Simulation summary

bare NiAl(110), surface Ni atom (bonded to 6 Al and 4 Ni, and to P of the adsorbate; level with the adsorbate-free surface's top heavy atom) beside intact adsorbed PH3, coverage 1.08 per nm² by PBEsol ΔSCF on r2SCAN+rVV10 geometries (remark: its lab check passed, but had no case like this) -> core-level Ni 2p3/2 binding energy (from the Fermi level, calibrated to one measured line) 853.18 eV, core-level Ni 2p3/2 binding-energy shift (relative to the substrate's own line) 0.31 eV